First-principles data

PdPt2Sb2 (space group R-3m) by optB86b-vdW -> DOS near E_F (about ±0.2 eV) 0.372 states/eV per atom
GaAsS₄ (space group I4̄) by HSE06 hybrid DFT -> calculated minimum direct band gap 3.308 eV
antimony selenide bromide (space group P2₁/m) by rVV10 -> V/N 31.0 Å³/atom
MgPd₂Cu (space group P4/mmm) by r2SCAN meta-GGA -> density 8.727 g/cc, average nearest-neighbour interatomic distance 2.629 angstrom, unit cell dimension a 3.081 angstrom, c 6.026 angstrom, avg. NN distance at the Cu site (12 neighbors) 2.755 angstrom
ordered Cd₀.₇₅Zn₀.₂₅Se (space group Amm2), strained +2.4% in shear between [010] and [100] by PET-OMat-S (machine-learned potential) (remark: without LO-TO splitting) -> highest Γ-point phonon frequency 183 cm-1
WTiSi₄ (space group P4/nmm) by PET-OMat-S (machine-learned potential) -> V/N 14.0 Å³/atom
LaRhGe (space group I4₁md) by PET-OMat-S (machine-learned potential) (remark: without LO-TO splitting) -> highest Γ-point phonon frequency 238 cm-1
Cr3WCu4Al4 (space group I4mm) by DFT (PBEsol) -> V/N 12.7 Å³/atom